Computed values

At the r2SCAN+rVV10 level, SrHgGa2Cl8 (space group No. 148) shows an in-plane (ab) hole effective mass of 6.0 m0.
According to r2SCAN, CuScGeSe3 (space group No. 63) has a hole effective mass along the a axis of 0.33 m0 and a c-axis hole effective mass of 0.91 m0.
According to r2SCAN, Ac3Ga2RhO9 (space group No. 164) has an in-plane (ab) hole effective mass of 3.9 m0 and a c-axis hole effective mass of 4.4 m0.
According to r2SCAN, barium oxide (space group No. 194) has an in-plane (ab) hole effective mass of 4.0 m0 and a c-axis hole effective mass of 4.4 m0.
At the r2SCAN+rVV10 level, C4H6ClN3O4 (space group No. 14) shows an effective mass of holes in the b direction of 4.4 m0 and a hole effective mass along the a axis of 6.1 m0.
According to r2SCAN+rVV10, Sr2Bi2Te5 (space group No. 164) has an in-plane (ab) hole effective mass of 0.51 m0 and a c-axis hole effective mass of 21 m0.
At the r2SCAN level, CrCm2O6 (space group No. 15) shows an effective mass of holes in the b direction of 3.6 m0 and a c-axis hole effective mass of 3.9 m0.
According to r2SCAN, Ba4HfRu3O12 (space group No. 166) has an in-plane (ab) hole effective mass of 9.3 m0 and a c-axis hole effective mass of 6.5 m0.
At the r2SCAN+rVV10 level, C13H14Br2Ti (space group C2/c) shows a c-axis hole effective mass of 2.4 m0, an effective mass of holes in the b direction of 3.7 m0 and a hole effective mass perpendicular to the bc plane of 48 m0.
According to r2SCAN+rVV10, Cs2RbYBr6 (space group No. 14) has an effective mass of holes in the b direction of 9.2 m0 and a m_h at 4° to [100] of 17 m0.
At the r2SCAN level, NaSr3RuO6 (space group No. 167) shows an in-plane (ab) hole effective mass of 5.7 m0 and a c-axis hole effective mass of 12 m0.
At the r2SCAN+rVV10 level, C11H8N4 (space group No. 11) shows an effective mass of holes in the b direction of 2.4 m0, a hole mass 32° off the bc-plane normal of 4.7 m0 and an effective mass of holes in a direction inclined at 10° to [10−1] of 7.0 m0.
According to r2SCAN, Na3Sc2NpSe6 (space group No. 12) has a m_h at 3° to [100] of 3.6 m0, an effective mass of holes in the b direction of 7.1 m0 and an effective hole mass along a direction tilted 3° from the normal to the a–b plane of 23 m0.
According to r2SCAN, KGdO2 (space group No. 194) has an in-plane (ab) hole effective mass of 2.8 m0 and a c-axis hole effective mass of 33 m0.
At the r2SCAN+rVV10 level, LiAgSn2Cl6 (space group No. 146) shows an in-plane (ab) hole effective mass of 5.0 m0 and a c-axis hole effective mass of 8.5 m0.
According to r2SCAN, BiAuO2 (space group No. 194) has an in-plane (ab) hole effective mass of 2.4 m0 and a c-axis hole effective mass of 0.83 m0.